amorphous InGaZnO4 with 6.9 OH/nm², band of the Ga-O stretch of O bonded to Ga and Si (the higher in wavenumber of 2 such; one mode per cell) at the reacting site after the step O-H* + O-Si(SiCl3)Cl2* → (O)2Si(SiCl3)Cl* + HCl (earlier: Si2Cl6 binds at O-H and loses Cl as HCl; SiCl3 = trichlorosilyl), 1.2 nm² cell | rev-vdW-DF2 (remark: not checked against measurements; one small patch, and a learned potential made the glass; the product may have lower forms) | infrared intensity (per cell, field normal to the surface) 57 km/mol
c-CH2CH2CH2CHCH/Ir(100) | r2SCAN+rVV10//rev-vdW-DF2 (remark: the same calculation in rev-vdW-DF2 missed its lab check on binding energies) | harmonic free energy of adsorption at 10 Pa (200 °C) -0.86 eV | harmonic free energy of adsorption at 10 Pa (300 °C) -0.58 eV | harmonic free energy of adsorption at 10 Pa (400 °C) -0.30 eV
MoSi2 (moly disilicide) (I4/mmm), iridium impurity atoms dissolved, rich limits set by the pure elements or spontaneous vacancies, ignoring other compounds | PBEsol on r2SCAN geometries (remark: the same calculation in r2SCAN missed its lab check; may not be converged with the cell's size; this route is in doubt) | equilibrium activation energy of diffusion by Mo vacancies, from its most stable site (Mo-rich) 9.68 eV | equilibrium activation energy of diffusion by Si vacancies, from its most stable site (Mo-rich) 2.87 eV | equilibrium activation energy of diffusion by Mo vacancies, from its most stable site (Si-rich) 7.87 eV | equilibrium activation energy of diffusion by Si vacancies, from its most stable site (Si-rich) 6.48 eV
HfZrO4 (Pc), Ga on Hf's site next to W on Hf's site, polar orthorhombic phase, Hf and Zr in alternate (001) planes, charge 0, spin 1/2, about C1 symmetry, nucleus: O with 1 W at 1.94 Å, 1 Hf at 2.22 Å and 1 Zr at 2.22 Å, 1.94 Å from the atom with the most spin | DD-PBE0 on HSE06 geometries | isotropic ¹⁷O hyperfine coupling a 0.37 MHz | axial ¹⁷O hyperfine coupling b (A∥ = a + 2b) -9.02 MHz | quadrupole coupling eQVzz/h of ¹⁷O 3.74 MHz | net spin on the atom (in its Voronoi cell) 0.062 electrons
zinc blende AlN with In on 8.33% of the cation sites and Lu on 8.33% of the cation sites, stress-free, one quasi-random Al40In4Lu4N48 cell | r2SCAN (remark: not checked against measurements) | energy relative to the wurtzite phase 51.5 meV per formula unit
zinc blende AlN with Li on 4.17% of the cation sites and P on 4.17% of the cation sites, stress-free, one quasi-random Al44Li2P2N48 cell | HSE06 on r2SCAN+rVV10 geometries (remark: this method missed its lab check) | calculated band gap (counting any defect levels) 2.15 eV
β-Si3N4(0001) (NH2: 6.0/nm², NH: 6.0/nm²), reaction N-Zr(NH2)2(NMe2)* + NH3 → N-Zr(NH2)3* + HNMe2 (co-reactant's ligand exchange; following N-H* + Zr(NMe2)4 → N-Zr(NMe2)3* + HNMe2 and then N-Zr(NMe2)3* + NH3 → N-Zr(NH2)(NMe2)2* + HNMe2 and then N-Zr(NH2)(NMe2)2* + NH3 → N-Zr(NH2)2(NMe2)* + HNMe2; the grafted Zr is bonded to one N, one NH and one NH2 of the surface), 1.50 nm² cell | HSE06-D3(BJ)//r2SCAN+rVV10 with a ωB97M-V cluster correction (remark: not checked against measurements) | reaction energy (from the separated reactants to the separated products) 0.20 eV | reaction energy (from the separated reactants to the adsorbed products, before desorption) -0.31 eV | desorption energy of the gaseous product 0.51 eV
clean (010) face of orthorhombic NiSi (Pnma, shortest axis b), O atom (bonded to S, and to Si of the surface; one of 2 alike) of intact adsorbed SO2, coverage 0.89 per nm² | PBEsol ΔSCF on r2SCAN+rVV10 geometries (remark: its lab check passed, but had no case like this; the thin slab distorts; the surface is metastable, as it has a lower form) | core-level O 1s binding energy (from the Fermi level, calibrated to one measured line) 531.70 eV
a-In-Zn-O (cation ratio In:Zn = 1:2), O atom (bonded to 1 In and 3 Zn; 3.50 Å from the defect) at an O vacancy holding one H (charge -1; as H on metal; the missing O was bonded to 4 Zn; nearest metals Zn at 1.6 Å, Zn at 1.6 Å, Zn at 1.8 Å, Zn at 2.1 Å and Zn at 3.3 Å) | r2SCAN (remark: such values missed their lab check; a learned potential made the glass; it may ionize in a larger cell; metals trap two of the electrons, and in HSE06 such forms are almost never as stable as charge +1) | quadrupole coupling C_Q of ¹⁷O 1.48 MHz | field-gradient asymmetry η 0.82
a-In-Ga-O (cation ratio In:Ga = 1:1), In atom (with a share of the trapped electrons; neighbours O at 2.09, 2.11, 2.40 and 2.40 Å; nearest metal In at 2.80 Å; 2.63 Å from the defect) at interstitial H (charge -1; as a hydroxyl; nearest metals In at 2.5 Å, In at 2.5 Å, In at 2.6 Å, In at 2.8 Å and Ga at 3.0 Å) | r2SCAN (remark: such values missed their lab check, which had only other elements; a learned potential made the glass; metals trap two of the electrons, and in HSE06 such forms are almost never as stable as charge +1; includes a lasting rearrangement of the glass) | quadrupole coupling C_Q of ¹¹⁵In 358 MHz | field-gradient asymmetry η 0.81
titanium aluminum carbide Ti2AlC (P6_3/mmc), vacancy-assisted palladium migration, on Al's site, paired with a vacancy of Al | r2SCAN (remark: this method missed its lab check) | activation energy of diffusion at a fixed vacancy concentration 0.72 eV
zinc-blende ZnSe (F-43m), defect pair of a lithium substitutional on zinc and an indium substitutional on zinc (Li_Zn–In_Zn), charge 0, atom: Li with 4 Se at 2.45 to 2.49 Å, part of the defect | r2SCAN | Bader charge of Li (ground state) 0.84 e